DFT results

PET-MAD-S 1.6 (machine-learned potential) run on ZnSiN2 [P21/c] finished: ΔEf = -0.9 eV atom⁻¹
PBEsol run on HfZrN (100) [Pmn2₁], 6.5 Å thick layer finished: specific surface energy = 2.5 J/m^2
PET-MAD-S 1.6 (machine-learned potential) run on CaMgF₄ (010) [Cmmm], 10.7 Å thick layer finished: specific surface energy = 0.6 J/m^2
HSE06@PBE run on LaYO₃ (010) [C2/m], 3.8 Å thick layer finished: calculated band gap = 4.2 eV
LDA run on VMoN₂ (101̄0) [P3̄m1], 7.2 Å thick layer finished: workfunction = 4.7 eV
r2SCAN run on InGa₂As₂Sb (112̄0) [P3m1], 8.5 Å thick layer finished: mean nearest-neighbour distance = 2.523 angstrom, slab thickness d between the centres of the outermost atoms = 7.716 angstrom, minimum distance between any two atoms = 2.427 angstrom
LDA run on In₂SeS [R3m], nanosheet, layer count 2 (remark: doubtful) finished: hole effective mass (harmonic mean over directions) = 2.922 mₑ
HSE06@PBE run on Na₆B₂Se₅S [P1] finished: calculated band gap = 3.1 eV
PBE run on WVO₄ (010) [Cmmm], 13.7 Å thick layer finished: workfunction = 5.1 eV
PET-OMat-S+D3(BJ) (machine-learned potential) run on Al₂SeS [P6̄m2], N_S defect, 1/8 substitution finished: substitution energy E_sub = 1.4 eV
LDA run on SnBr2 [Pnma], neutral Sn vacancy, 24-atom cell, Br-rich (remark: doubtful: it includes the strain energy of another functional's geometry) finished: E_f = -0.3 eV
PBEsol+D3(BJ) run on SOD-MgO, neutral Mgᵢ defect, 24-atom supercell, Mg-rich conditions finished: E_f = 1.4 eV